First-principles data

amorphous oxide of In and Zn in the atomic ratio 1:2, Zn atom (bonded to 4 O at 1.90 to 2.00 Å), defect-free, quenched sample 6 / DFT-r2SCAN (remark: such values missed their lab check; a learned potential made the glass) / ⁶⁷Zn NMR quadrupolar coupling parameter C_Q: 24.8 MHz / asymmetry parameter of the nuclear quadrupole interaction: 0.48
amorphous oxide of Ga and Zn in the atomic ratio 1:2, Zn atom (bonded to 3 O and 1 H; to 4 O without the defect; 1.68 Å from the defect) at interstitial H (charge -1; as H on metal; nearest metals Zn at 1.6 Å, Zn at 1.7 Å, Zn at 2.9 Å, Zn at 3.1 Å and Ga at 3.2 Å) / LAK on r²SCAN geometries (remark: such values missed their lab check; a learned potential made the glass; usually not the lowest form at this charge) / ⁶⁷Zn NMR quadrupolar coupling parameter C_Q: -14.8 MHz
amorphous indium gallium zinc oxide with an atomic ratio of In:Ga:Zn = 1:3:6, Zn atom (bonded to 4 O at 1.94 to 2.10 Å), defect-free, quenched sample 6 / DFT-r2SCAN (remark: such values missed their lab check; a learned potential made the glass; the sign means little, as η is near 1) / ⁶⁷Zn NMR quadrupolar coupling parameter C_Q: -14.6 MHz / asymmetry parameter of the nuclear quadrupole interaction: 0.94
low-density amorphous InGaZnO4 (5.24 g/cm³), Zn atom (bonded to 3 O and 1 H; to 4 O without the defect; 1.69 Å from the defect) at an O vacancy with one H 2.4 Å away (charge -1; as H on metal; the missing O was bonded to 1 Ga and 2 Zn; the metals nearest to the vacant site are Zn at 1.5 Å, Ga at 1.6 Å, Zn at 1.6 Å, Zn at 3.5 Å and Ga at 3.6 Å) / LAK on r²SCAN geometries (remark: such values missed their lab check; a learned potential made the glass; metals trap two of the electrons, and in HSE06 such forms are almost never as stable as charge +1) / ⁶⁷Zn NMR quadrupolar coupling parameter C_Q: -16.6 MHz
amorphous indium gallium zinc oxide with an atomic ratio of In:Ga:Zn = 2:1:3, Zn atom (bonded to 5 O; to 4 O without the defect; 3.46 Å from the defect) at interstitial H (charge +1; as a hydroxyl; nearest metals Zn at 2.3 Å, Zn at 2.5 Å, Zn at 2.5 Å, Zn at 2.6 Å and Ga at 2.8 Å) / HSE06 on r²SCAN geometries (remark: such values missed their lab check; a learned potential made the glass; the sign means little, as η is near 1) / ⁶⁷Zn NMR quadrupolar coupling parameter C_Q: -11.4 MHz
amorphous In-Zn oxide (In:Zn = 1:3), Zn atom (bonded to 4 O; to 5 O without the defect; 3.69 Å from the defect) at an O vacancy (charge 0; the missing O was bonded to 1 In and 3 Zn; nearest metals Zn at 1.5 Å, Zn at 1.5 Å, In at 2.1 Å, Zn at 2.5 Å and Zn at 3.0 Å) / HSE06 on r²SCAN geometries (remark: such values missed their lab check; a learned potential made the glass; it may ionize in a larger cell) / ⁶⁷Zn NMR quadrupolar coupling parameter C_Q: 28.4 MHz
amorphous oxide of Ga and Zn in the atomic ratio 1:5, Zn atom (bonded to 4 O at 2.00 to 2.18 Å), defect-free, quenched sample 7 / HSE06 on r²SCAN geometries (remark: such values missed their lab check; a learned potential made the glass) / ⁶⁷Zn NMR quadrupolar coupling parameter C_Q: 27.6 MHz
amorphous In-Ga-Zn oxide (In:Ga:Zn = 1:4:1), Zn atom (bonded to 4 O; 2.41 Å from the defect) at interstitial H (charge -1; as a hydroxyl; nearest metals Ga at 2.4 Å, Zn at 2.4 Å, Ga at 2.5 Å, Ga at 2.5 Å and In at 2.8 Å) / LAK on r²SCAN geometries (remark: such values missed their lab check; a learned potential made the glass; metals trap two of the electrons, and in HSE06 such forms are almost never as stable as charge +1; the sign means little, as η is near 1) / ⁶⁷Zn NMR quadrupolar coupling parameter C_Q: -8.3 MHz
amorphous In-Ga-Zn oxide (In:Ga:Zn = 3:1:2), Zn atom (bonded to 5 O; to 6 O without the defect; 3.45 Å from the defect) at an O vacancy holding one H (charge -1; as H on metal; the missing O was bonded to 1 In and 2 Zn; nearest metals Zn at 1.8 Å, Zn at 2.0 Å, In at 2.1 Å, In at 3.3 Å and Ga at 3.4 Å) / DFT-r2SCAN (remark: such values missed their lab check; a learned potential made the glass; it may ionize in a larger cell; metals trap two of the electrons, and in HSE06 such forms are almost never as stable as charge +1) / ⁶⁷Zn NMR quadrupolar coupling parameter C_Q: 14.7 MHz / asymmetry parameter of the nuclear quadrupole interaction: 0.25
amorphous oxide of In and Zn in the atomic ratio 1:5, Zn atom (neighbours O at 1.91, 1.94 and 1.96 Å; H at 1.67 Å; nearest metal Zn at 2.76 Å; 1.67 Å from the defect) at interstitial H (charge -1; as H on metal; nearest metals Zn at 1.7 Å, Zn at 1.7 Å, Zn at 1.9 Å, Zn at 3.1 Å and Zn at 3.2 Å) / LAK on r²SCAN geometries (remark: such values missed their lab check; a learned potential made the glass; usually not the lowest form at this charge; the sign means little, as η is near 1) / ⁶⁷Zn NMR quadrupolar coupling parameter C_Q: 12.5 MHz / asymmetry parameter of the nuclear quadrupole interaction: 0.95
amorphous In-Ga-Zn oxide (In:Ga:Zn = 5:1:6), Zn atom (bonded to 4 O; 3.92 Å from the defect) at an O vacancy holding one H (charge -1; as H on metal; the missing O was bonded to 3 In and 1 Zn; nearest metals Zn at 1.7 Å, In at 1.9 Å, In at 2.7 Å, Zn at 3.1 Å and In at 3.2 Å) / LAK on r²SCAN geometries (remark: such values missed their lab check; a learned potential made the glass; metals trap two of the electrons, and in HSE06 such forms are almost never as stable as charge +1; the sign means little, as η is near 1) / ⁶⁷Zn NMR quadrupolar coupling parameter C_Q: -12.7 MHz
amorphous In-Zn oxide (In:Zn = 1:1), Zn atom (bonded to 4 O; 3.55 Å from the defect) at interstitial H (charge -1; as a hydroxyl; nearest metals In at 2.5 Å, In at 2.7 Å, In at 2.8 Å, In at 2.8 Å and In at 3.1 Å) / LAK on r²SCAN geometries (remark: such values missed their lab check; a learned potential made the glass; it may ionize in a larger cell; metals trap two of the electrons, and in HSE06 such forms are almost never as stable as charge +1) / ⁶⁷Zn NMR quadrupolar coupling parameter C_Q: -16.3 MHz
amorphous oxide of Ga and Zn in the atomic ratio 1:1, Zn atom (bonded to 3 O and 1 H; to 4 O without the defect; 1.90 Å from the defect) at an O vacancy holding one H (charge +1; as H on metal; the missing O was bonded to 1 Ga and 2 Zn; nearest metals Ga at 1.7 Å, Zn at 2.0 Å, Zn at 2.2 Å, Zn at 2.9 Å and Zn at 3.8 Å) / HSE06 on r²SCAN geometries (remark: such values missed their lab check; a learned potential made the glass) / ⁶⁷Zn NMR quadrupolar coupling parameter C_Q: -28.6 MHz
amorphous indium gallium zinc oxide with an atomic ratio of In:Ga:Zn = 1:2:1, Zn atom (bonded to 4 O; 3.24 Å from the defect) at an O vacancy holding one H (charge -1; as H on metal; the missing O was bonded to 1 In, 1 Ga and 1 Zn; nearest metals Ga at 1.6 Å, Zn at 1.7 Å, In at 2.5 Å, Zn at 3.2 Å and Ga at 3.2 Å) / HSE06 on r²SCAN geometries (remark: such values missed their lab check; a learned potential made the glass; metals trap two of the electrons, and in HSE06 such forms are almost never as stable as charge +1) / ⁶⁷Zn NMR quadrupolar coupling parameter C_Q: 27.0 MHz
amorphous indium gallium zinc oxide with an atomic ratio of In:Ga:Zn = 1:1:4, Zn atom (bonded to 4 O and 1 H; to 5 O without the defect; 1.90 Å from the defect) at an O vacancy holding one H (charge +1; as H on metal; the missing O was bonded to 2 In and 2 Zn; nearest metals In at 1.9 Å, Zn at 2.0 Å, Zn at 2.2 Å, In at 3.0 Å and Ga at 3.0 Å) / LAK on r²SCAN geometries (remark: such values missed their lab check; a learned potential made the glass) / ⁶⁷Zn NMR quadrupolar coupling parameter C_Q: 6.8 MHz
amorphous oxide of In and Zn in the atomic ratio 2:1, Zn atom (bonded to 4 O at 1.87 to 2.11 Å), defect-free, quenched sample 6 / DFT-r2SCAN (remark: such values missed their lab check; a learned potential made the glass; the sign means little, as η is near 1) / ⁶⁷Zn NMR quadrupolar coupling parameter C_Q: -25.7 MHz / asymmetry parameter of the nuclear quadrupole interaction: 0.91